With GGA-PBEsol, we obtain for monoclinic Ga4ZnNi in C2/m an a of 7.087 Å, a unit-cell parameter b of 4.071 Å, a lattice constant c of 7.171 Å, a ρ of 6.870 g/cm³, a mean nearest-neighbour (NN) spacing of 2.434 Å and a ∠(a, c) of the conventional cell of 109.7 deg.
Calculations on Sn2GeSi in P-4m2 (at 4.5 GPa) with GGA-PBEsol yield an a of 4.187 Å, a lattice constant c of 5.904 Å, a ρ of 5.424 g/cm³, a mean nearest-neighbour (NN) spacing of 2.554 Å, a smallest first-neighbour distance of tin of 2.547 Å and a longest Sn bond length in the first coordination shell of 2.577 Å.